Computed values

Compound & Case & Method & Remark & E$_{removal}$ (easiest site found, any ligands from the surface) [eV] \\
\hline
diamond(100)-(2×1), with one H on each dimer atom, after adsorbing 2.0 O per nm² & removal of one surface atom as CO2(g), 1.01 nm² cell & HSE06//r2SCAN+rVV10 & not checked against measurements; a rebuilt layer, which a real surface needn't reach; an upper bound & 2.23 \\